Q: What does r2SCAN meta-GGA give for the point defect S_O in C-type Y2O3?
A: The shortest S–O bond length, q = +6 is 1.53 angstrom, the displacement of S from the lattice site in charge state +6 is 2.40 angstrom, the shortest S–O bond length, q = +4 is 1.63 angstrom, the displacement of S from the lattice site in charge state +4 is 2.19 angstrom, the shortest S–O bond length, q = +2 is 1.72 angstrom and the displacement of S from the lattice site in charge state +2 is 1.25 angstrom.